Calculated properties

HgCdSn2Sb4 (space group I-4)
functional: r2SCAN+rVV10
incompressibility: 45 GPa

Mo2O7Zn (space group P2_1)
functional: r2SCAN
incompressibility: 15 GPa

AsSbSe3 (space group Pnma)
functional: r2SCAN
incompressibility: 22 GPa

Er2NpO6 (space group P4_2/mnm)
functional: r2SCAN+U
incompressibility: 163 GPa

As3Ge3K (space group Pnma)
functional: r2SCAN+rVV10
incompressibility: 21 GPa

Cu8Ir8O48Sr15V (space group P1)
functional: r2SCAN+U
incompressibility: 118 GPa

BaMg5Sb4 (space group P-3m1)
functional: r2SCAN+rVV10
incompressibility: 44 GPa

BiPSr3 (space group P2_1/c)
functional: r2SCAN+rVV10
incompressibility: 33 GPa

Al2CuRh (space group Cmme)
functional: r2SCAN
incompressibility: 174 GPa

Ga2Ho6Tl (space group Immm)
functional: r2SCAN
incompressibility: 59 GPa

Cu24Al7Ge (space group Imm2)
functional: r2SCAN
incompressibility: 151 GPa

MgCd2ZnSe4 (space group I-4)
functional: r2SCAN+rVV10
incompressibility: 56 GPa